Compound	Space group	Theory	Result
Y3Ni2Ga4	C2/m	r2SCAN meta-GGA	ωp 2.92 eV; root-mean-square Fermi velocity 3.74 ×10⁵ m/s; bulk resistivity × electron mean free path 23.5 ×10⁻¹⁶ Ω m²; plasma frequency along the direction where it is lowest 2.44 eV; largest principal plasma frequency 3.45 eV; resistivity × MFP along the best axis 18.3 ×10⁻¹⁶ Ω m²
orthorhombic NbPdAl	Cmcm, No. 63	r2SCAN meta-GGA	N(EF) 0.55 per eV per atom
PuSi	Pnma	r2SCAN meta-GGA	abs. cross section per particle volume (small sphere in water, 400–700 nm) 11 μm²/μm³; abs. cross section per particle volume (small sphere in water, 700–1350 nm) 5.2 μm²/μm³
La2Ni12Si7	P-6	r2SCAN meta-GGA	ε2 at 0.5 eV excluding the intraband (Drude) term 96; ε2 at 0.75 eV excluding the intraband (Drude) term 68; ε2 at 1 eV excluding the intraband (Drude) term 41; ε2 at 1.25 eV excluding the intraband (Drude) term 28; ε2 at 1.5 eV excluding the intraband (Drude) term 20; ε2 at 2 eV excluding the intraband (Drude) term 16
Al2Se3	Imm2	r2SCAN+rVV10 shifted to the HSE06 gap	n(0) 2.36; ion-clamped dielectric constant 5.55; index of refraction at 589 nm 2.47; double refraction at long wavelengths 0.053; 589 nm birefringence 0.054; photon energy hν at the 1 per micron onset of direct absorption 3.22 eV
orthorhombic RbNa2Sn2Cl7	Imm2, No. 44	r2SCAN+rVV10	Vzz(Rb) 0.74 ×10²¹ V/m²; ηQ(Rb) 0.68; magnitude of CQ(Rb) 2.40 MHz; maximum rubidium nuclear quadrupole resonance (NQR) frequency 1.29 MHz; Vzz(Na) 0.45 ×10²¹ V/m²; ηQ(Na) 0.71
rhombohedral Zr3TaSe8	R-3m, No. 166	r2SCAN+rVV10	Vzz(Zr) -3.55 ×10²¹ V/m²; ηQ(Zr) 0.61; magnitude of CQ(Zr) 15.1 MHz; maximum zirconium nuclear quadrupole resonance (NQR) frequency 4.26 MHz; Vzz(Ta) -12.2 ×10²¹ V/m²; ηQ(Ta) 0.00
monoclinic TbCuSnS3	P21/m, No. 11	r2SCAN shifted to the HSE06 gap	n(0) 2.81; ion-clamped dielectric constant 7.91; index of refraction at 589 nm 3.11; double refraction at long wavelengths 0.055; 589 nm birefringence 0.072; photon energy hν at the 1 per micron onset of direct absorption 2.44 eV
tetragonal SrNiZn2Ga	P4/mmm, No. 123	r2SCAN meta-GGA	Bader volume averaged over Sr sites 19.6 Å3; Bader volume averaged over Ni sites 15.8 Å3; Bader volume averaged over Zn sites 20.6 Å3; Bader volume averaged over Ga sites 22.7 Å3
tetragonal LaPtSiN	P4/nmm, No. 129	r2SCAN meta-GGA	ωp 3.51 eV; root-mean-square Fermi velocity 4.68 ×10⁵ m/s; bulk resistivity × electron mean free path 19.6 ×10⁻¹⁶ Ω m²; plasma frequency along the direction where it is lowest 3.43 eV; largest principal plasma frequency 3.67 eV; resistivity × MFP along the best axis 16.9 ×10⁻¹⁶ Ω m²
orthorhombic Ca6AgZn5	Cmmm, No. 65	r2SCAN meta-GGA	dNN(Ca–Zn) 3.13 Å; dNN(Ca–Ag) 3.17 Å
trigonal SrAl2H2	P-3m1, No. 164	r2SCAN meta-GGA	CIE L* 71; CIE a* 2; CIELAB yellow-blue coordinate b* -3; CIE 1976 a,b chroma 4